Simulation summary

N12 run on Ta-Ir compound TaIr5 [Cmmm], neutral iridium on the tantalum site (Ir_Ta), 36-atom cell finished: density of states N(E) averaged over approximately EF ± 0.4 eV = 0.816 states/eV per atom
HSE06 hybrid DFT run on magnesium tin antimonide MgSn2Sb2 [Cmc21], (110) face, 9.1 Å film (remark: doubtful: this k-mesh is coarse for a metal) finished: electron affinity = 3.96 eV
r2SCAN meta-GGA run on Ti-Mn-Co compound TiMnCo4 [F-43m], copper substituting for cobalt (Cu_Co), 1 in 16 (remark: doubtful) finished: a-axis length = 6.658 Å, ⟨d⟩ from the doped site to its 6 NNs = 2.383 Å, volume change per atom = 0.601 %
r2SCAN meta-GGA run on rubidium lithium chromium bromide Rb2LiCrBr6 [P-3m1], (10-10) face, 6.3 Å film finished: computed band-gap energy = 2.25 eV
DFT (PBEsol) run on WP2 [Cmc21], Au substituting for W, 1 in 12 finished: density of states N(E) averaged over approximately EF ± 0.4 eV = 0.232 states/eV per atom
DFT (PBEsol) run on YCuMnGe2 [I-4m2], neutral Mn vacancy, 25-atom cell, from the pure elements finished: formation energy = 0.37 eV
DFT (PBEsol) run on hafnium iron silicide Hf4FeSi [P4/mcc] finished: ΔEf = -0.45 eV atom⁻¹
rVV10 run on Hf3TaS2Se6 [P2/m], neutral missing hafnium atom (V_Hf) (next to 4 S and 2 Se), 36-atom cell (remark: doubtful: the cell, or its vacuum, may be too small for this result) finished: density of states N(E) averaged over approximately EF ± 0.4 eV = 0.195 states/eV per atom